Computed values

At the PBEsol (partly with r²SCAN force constants) + T-matrix and Boltzmann transport level, an iron substitutional on carbon in 3C-SiC [F-43m] (defect charge +2, 2S = 2, off-center Fe (vacancy-interstitial-like geometry), phonon-carrier scattering not included) (remark: the same calculation in r2SCAN missed its lab check on dopants that give free carriers; the defect's scattering is probably a little low; leaves out scattering by the defect's spin or reorientation; may not be converged in the phonon mesh; rough, as it's largely extrapolated to long waves; from a small supercell, whose images affect the defect strongly; rough, as it relaxed to another structure than r2SCAN's; that move may be an artifact of one k-point; rough, as its distortion may be an artifact of one k-point; sensitive to a small gap between the defect's levels) shows a lattice thermal conductivity at 300 K for a defect concentration of 1 × 10²¹ cm⁻³ of 52.0 W/m-K.